Simulation summary

| Formula | Symmetry | Case | Theory | Remark | Result | expt. |
|---|---|---|---|---|---|---|
| Co | Fm-3m | (111) surface, 12.2 Å film | WC | - | work function 5.16 eV | Co (fcc, Fm-3m): work function 5 eV |
| ordered In0.5Ga0.5N | Pmc21, no. 26 | neutral vacant Ga site, 32-atom cell, from the pure elements | RPBE | doubtful: it includes the strain energy of another functional's geometry | defect formation energy 6.93 eV | - |
| Pb3STe2 | I4/mmm | (100) surface, 11.1 Å film | DFT-PBE | doubtful: the gap is so narrow that the bands may be crossed or inverted | calculated band gap 0.07 eV | - |
| Ti-Cr-Fe-Ni compound Ti4CrFe2Ni | R3m, no. 160 | (11-20) surface plane, 6.3 Å film | DFT-PBE | doubtful | surface energy 2.36 J/m² | - |